## LiCdZnInTe4 (I-4)
GLLB-SC results
calculated Eg (GLLB-SC): 2.10 eV